With DFT-r2SCAN, we obtain for YAsO in P4/nmm, no. 129 a net spin moment of 0.00 Bohr magnetons per atom. With DFT-r2SCAN, we obtain for AuAg32Li7F40 in P2, no. 3 a net spin moment of 0.00 Bohr magnetons per atom.